We ran PBEsol on ZrWC(11-20) surface in P3m1 (film 4.7 angstroms in thickness) and found that its surface formation energy is 2.8 J/m².
We ran r²SCAN+D3(BJ) on a nanosheet of GeSSe in P3m1 (1 ML) (remark: doubtful) and found that its electron affinity χ is 5.9 eV.
When MgZnSiGeO6 in R3 is calculated with HSE06@PBE, the theoretical energy gap is 5.3 eV.
When ordered In0.5Al0.5N in Pm is calculated with SevenNet-0 (machine-learned potential), the mean atomic volume is 13 Å3/atom.
When LaSbTe(100) surface in P4/nmm (film 6.5 angstroms in thickness) is calculated with PET-MAD-S 1.6 (machine-learned potential), the surface formation energy is 1.0 J/m².
We ran PBE on K4BePAs(11-20) surface in R3m (film 5.7 angstroms in thickness) and found that its surface formation energy is 0.2 J/m².
We ran PBEsol on neutral H_i in manganese(II,III) oxide (Mn3O4) in I4_1/amd (28-atom host supercell, O-rich regime) and found that its formation energy E_f is 0.9 eV.
We ran PBE on rock salt barium selenide(110) surface in Fm-3m (film 4.7 angstroms in thickness) and found that its E_vac − E_VBM is 4.3 eV. Measurements on BaSe (cubic, Fm-3m) find an ionisation energy of 4.7 eV (298 K, photoelectric threshold).